Bi4Te3S3 (Pmn21)
functional: HSE06+D3
mean bond length at the Te site for 3-fold coordination: 3.057 angstrom

MgLa2GeO6 (R-3), Fe substituting for Mg, 1 in 4
functional: DFT-HSE06
calculated largest eigenvalue gap in the neighborhood of the Fermi level: 3.658 eV
calculated energy of the lowest unoccupied state relative to the highest occupied state: 3.658 eV
net spin magnetization integrated over the cell: 4 Bohr magnetons
highest spin moment of any atom: 3.568 Bohr magnetons

MoTaS4 (R3m, rhombohedral), neutral interstitial hydrogen (H_i), 24-atom cell, from the pure elements
functional: r2SCAN+D3(BJ)-ATM+SOC
energy of formation: -0.49 eV

Cu2Sc5 (C2/c, monoclinic), neutral copper self-interstitial (Cu_i), 28-atom cell
functional: DFT-PBEsol
remark: doubtful: it relaxed to a cell whose proportions differ from the given one's by over 8%
DOS within ~0.4 eV of E_F: 1.052 states/eV per atom

In2Ti3Se6 (C2/m, monoclinic), (0 1 0) facet, 10.6 Å film
functional: GAM
remark: doubtful: it includes the strain energy of another functional's geometry
γ_surf: 0.16 J/m²

ZrBrCl, neutral bromine on the chlorine site (Br_Cl) in a sheet, 36-atom cell
functional: SCAN+rVV10
remark: doubtful
IP: 4.14 eV

AgNi2Zr2 (P4/mbm, tetragonal)
functional: r2SCAN+rVV10
DOS within ~0.2 eV of E_F: 0.715 states/eV per atom

Ca2BiAs (P4/mmm), neutral Bi-on-As antisite, 32-atom cell, from the pure elements
functional: r2SCAN+rVV10
remark: doubtful
energy of formation: 0.79 eV